Calculated properties

We ran LAK ΔSCF on r2SCAN geometries on an O atom (neighbours In at 2.05 Å (which has 5 O), In at 2.06 Å (5 O), In at 2.13 Å (6 O)) in amorphous In-Zn mixed oxide with a molar In-to-Zn ratio of 5:1 (defect-free, quenched sample 3) (remark: not checked against measurements; a learned potential made the glass) and found that its core-electron binding energy shift ΔCEBE of O 1s from the O mean in the defect-free film is -0.33 eV. We ran HSE06 ΔSCF on an O atom (bonded to 1 H at 1.01 Å, 1 Si at 1.65 Å and 1 Hf at 2.24 Å; bonded to the added H; 0.2 Å into the amorphous HfO2 from the interface) at interstitial H (charge +1; 0.1 Å into the amorphous SiO2 from the interface) in a stack of amorphous HfO₂ on an amorphous SiO₂ substrate (remark: atoms' shifts narrowly missed their lab check; one small model of the interface) and found that its O 1s binding energy shift relative to the average inside the defect-free amorphous HfO₂ is 2.68 eV. When an O atom (neighbours Ga at 1.90 Å (which has 5 O), Ga at 1.95 Å (6 O), Zn at 1.97 Å (4 O); 2.69 Å from the defect) at interstitial H (charge -1; as H on metal; nearest metals Ga at 1.5 Å, Zn at 2.0 Å, Ga at 3.0 Å, Ga at 3.3 Å and Ga at 3.3 Å) in amorphous Ga-Zn mixed oxide with a molar Ga-to-Zn ratio of 5:1 is calculated with LAK ΔSCF on r2SCAN geometries (remark: not checked against measurements; a learned potential made the glass; usually not the lowest form at this charge; includes a lasting rearrangement of the glass; without the cell's charged background, about 0.2 eV higher per unit of positive charge), the core-electron binding energy shift ΔCEBE of O 1s from the O mean in the defect-free film is -1.32 eV. We ran HSE06 ΔSCF on r2SCAN+rVV10 geometries on an O atom (bonded to C, and to Ti of the surface) of intact adsorbed acetylacetone (enol) on fluorinated anatase TiO₂(101) bearing F at 5.2 terminal and 5.2 bridging sites per nm² (coverage 0.86 per nm²) (remark: not checked against measurements; a bond of the surface opens) and found that its O 1s XPS chemical shift from O bound to C in gas-phase acetylacetone (Hacac) is 1.49 eV.